| crystal | system | theory | remark | result |
|---|---|---|---|---|
| amorphous Ga-Zn-O with Ga:Zn = 1:1 | Zn atom (bonded to 4 O; 3.02 Å from the defect) at interstitial H (charge +1; as a hydroxyl; nearest metals Zn at 2.4 Å, Zn at 2.5 Å, Zn at 2.5 Å, Ga at 3.0 Å and Zn at 3.0 Å) | r2SCAN | such values missed their lab check; a learned potential made the glass | ⁶⁷Zn quadrupole coupling C_Q (eQV_zz/h) 23.1 MHz; quadrupolar asymmetry parameter η$_Q$ 0.24 |
| amorphous In-Zn oxide (In:Zn = 1:5) | Zn atom (bonded to 4 O; 3.45 Å from the defect) at an O vacancy holding two H (charge +2; as one H on metal and a hydroxyl; the missing O was bonded to 2 In and 2 Zn; nearest metals Zn at 1.9 Å, Zn at 1.9 Å, In at 2.6 Å, In at 2.9 Å and Zn at 3.3 Å) | LAK on r²SCAN geometries | such values missed their lab check; a learned potential made the glass; the sign means little, as η is near 1 | ⁶⁷Zn quadrupole coupling C_Q (eQV_zz/h) 22.2 MHz |
| amorphous Ga-Zn-O with Ga:Zn = 1:2 | Zn atom (bonded to 3 O and 1 H; to 4 O without the defect; 1.68 Å from the defect) at interstitial H (charge -1; as H on metal; nearest metals Ga at 1.7 Å, Zn at 1.7 Å, Ga at 2.6 Å, Zn at 2.9 Å and Zn at 3.3 Å) | LAK on r²SCAN geometries | such values missed their lab check; a learned potential made the glass; usually not the lowest form at this charge | ⁶⁷Zn quadrupole coupling C_Q (eQV_zz/h) -18.9 MHz |
| amorphous In-Zn-O with In:Zn = 1:2 | Zn atom (bonded to 4 O at 1.93 to 2.06 Å), melt-quench model no. 3, without defects | r²SCAN with semicore states | such values missed their lab check; a learned potential made the glass | ⁶⁷Zn quadrupole coupling C_Q (eQV_zz/h) -14.7 MHz |
| amorphous Ga-Zn-O with Ga:Zn = 1:5 | Zn atom (bonded to 5 O; 3.95 Å from the defect) at an O vacancy holding one H (charge -1; as H on metal; the missing O was bonded to 2 Ga and 1 Zn; nearest metals Ga at 1.6 Å, Zn at 2.0 Å, Ga at 2.9 Å, Zn at 3.0 Å and Zn at 3.3 Å) | HSE06 on r²SCAN geometries | such values missed their lab check; a learned potential made the glass; metals trap two of the electrons, and in HSE06 such forms are almost never as stable as charge +1 | ⁶⁷Zn quadrupole coupling C_Q (eQV_zz/h) 10.7 MHz |
| a-InGaZnO (In:Ga:Zn = 1:3:6) | Zn atom (bonded to 4 O at 1.91 to 2.06 Å), melt-quench model no. 8, without defects | r²SCAN with semicore states | such values missed their lab check; a learned potential made the glass | ⁶⁷Zn quadrupole coupling C_Q (eQV_zz/h) -23.1 MHz |